| crystal | symmetry | method | result | measured |
|---|---|---|---|---|
| triclinic Li3Mn2O5 | P-1, no. 2 | r2SCAN+U | calculated density 4.09 g/cm3 | - |
| BN | P63/mmc | DFT-PBE | calculated density 1.76 g/cm3; E_hull (compound itself excluded from the hull) -1139 meV atom⁻¹; cohesive energy per atom 7.02 eV per atom | BN (cubic, zincblende, F-43m): density = 3.48 g/cm³ (theoretical density); BN (zincblende, F-43m): cohesive energy = 6.8 eV per atom |
| monoclinic Rb2Au7As4 | C2, no. 5 | DFT-PBE | calculated density 7.92 g/cm3; E_hull (compound itself excluded from the hull) -5 meV atom⁻¹; cohesive energy per atom 2.89 eV per atom; electronic DOS g(EF) 0.07 per eV per atom | - |
| Ta6FeNi2 | I4/mcm | DFT (r2SCAN) | calculated density 15.07 g/cm3; E_hull (compound itself excluded from the hull) 24 meV atom⁻¹; cohesive energy per atom 7.02 eV per atom; electronic DOS g(EF) 0.92 per eV per atom | - |
| rhombohedral MnHf(BO3)2 | R-3, no. 148 | r2SCAN+U | calculated density 5.65 g/cm3 | - |
| cubic Cs2NaCrF6 | Fm-3m, no. 225 | r2SCAN+U | calculated density 4.61 g/cm3; E_hull (compound itself excluded from the hull) -38 meV atom⁻¹ | - |
| tetragonal Mn2OCl2 | I4/mmm, no. 139 | r2SCAN+U | calculated density 3.30 g/cm3; E_hull (compound itself excluded from the hull) 120 meV atom⁻¹ | - |
| orthorhombic NiCoOF3 | Pmn21, no. 31 | r2SCAN+U | calculated density 4.90 g/cm3 | - |
| pyrochlore Hg2Ni2OF6 | - | r2SCAN+U+rVV10 | calculated density 7.84 g/cm3; E_hull (compound itself excluded from the hull) -40 meV atom⁻¹ | - |
| cubic Zr3SnH | Pm-3m, no. 221 | DFT (r2SCAN) | calculated density 7.26 g/cm3; E_hull (compound itself excluded from the hull) 34 meV atom⁻¹; cohesive energy per atom 5.03 eV per atom; electronic DOS g(EF) 1.17 per eV per atom | - |
| cubic P2Se3 (diphosphorus triselenide) | I213, no. 199 | DFT (r2SCAN) | calculated density 2.28 g/cm3; E_hull (compound itself excluded from the hull) 89 meV atom⁻¹; cohesive energy per atom 2.87 eV per atom | - |
| orthorhombic RbNb3O2N4 | Cmcm, no. 63 | r2SCAN+rVV10 | calculated density 4.87 g/cm3; E_hull (compound itself excluded from the hull) 32 meV atom⁻¹; cohesive energy per atom 6.24 eV per atom | - |
| monoclinic HgCl (mercurous chloride) | P21/c, no. 14 | r2SCAN+rVV10 | calculated density 7.54 g/cm3 | HgCl (I4/mmm): density = 7.15 g/cm³ (298 K) |
| CsBaCl3 | Pnma | r2SCAN+rVV10 | calculated density 3.23 g/cm3; E_hull (compound itself excluded from the hull) 72 meV atom⁻¹; cohesive energy per atom 4.07 eV per atom | - |
| tetragonal KWOF5 | I4mm, no. 107 | r2SCAN+rVV10 | calculated density 3.06 g/cm3; E_hull (compound itself excluded from the hull) 39 meV atom⁻¹; cohesive energy per atom 4.99 eV per atom | - |
| hexagonal Mn4PbSb3 | P63/mmc, no. 194 | DFT (r2SCAN) | calculated density 7.46 g/cm3; E_hull (compound itself excluded from the hull) 36 meV atom⁻¹; cohesive energy per atom 3.07 eV per atom; electronic DOS g(EF) 0.38 per eV per atom | - |
| inverse Heusler Mn2CoSi | F-43m, no. 216 | r2SCAN+rVV10 | calculated density 7.38 g/cm3; cohesive energy per atom 4.53 eV per atom; electronic DOS g(EF) 0.47 per eV per atom | - |
| tetragonal K2SnTe5 | I4/mcm, no. 140 | DFT (r2SCAN) | calculated density 4.16 g/cm3; E_hull (compound itself excluded from the hull) 102 meV atom⁻¹; cohesive energy per atom 2.58 eV per atom | K2SnTe5 (tetragonal, I4/mcm): density = 5.08 g/cm³ (direct density measurement) |
| hexagonal BaO (barium oxide) | P63/mmc, no. 194 | DFT (r2SCAN) | calculated density 5.12 g/cm3; cohesive energy per atom 5.16 eV per atom | BaO (Fm-3m): cohesive energy = 5.09 eV per atom; BaO (cubic, Fm-3m): density = 5.992 g/cm³ (single crystal, 298 K) |
| tetragonal Hf2Ga | I4/mcm, no. 140 | DFT-PBE | calculated density 11.88 g/cm3; E_hull (compound itself excluded from the hull) -8 meV atom⁻¹; cohesive energy per atom 5.55 eV per atom; electronic DOS g(EF) 0.88 per eV per atom | - |
| ScTi3N5 | Cm | DFT (r2SCAN) | calculated density 4.18 g/cm3; cohesive energy per atom 6.40 eV per atom | - |
| hexagonal CaCuGe | P63/mmc, no. 194 | DFT (r2SCAN) | calculated density 4.75 g/cm3; E_hull (compound itself excluded from the hull) 28 meV atom⁻¹; cohesive energy per atom 3.77 eV per atom; electronic DOS g(EF) 0.49 per eV per atom | - |
| hexagonal SrAl2P2 | P63/mmc, no. 194 | DFT (r2SCAN) | calculated density 2.96 g/cm3; E_hull (compound itself excluded from the hull) 52 meV atom⁻¹; cohesive energy per atom 4.01 eV per atom | - |
| rhombohedral RhP3H6 | R-3c, no. 167 | DFT (r2SCAN) | calculated density 3.38 g/cm3; E_hull (compound itself excluded from the hull) 141 meV atom⁻¹; cohesive energy per atom 3.09 eV per atom | - |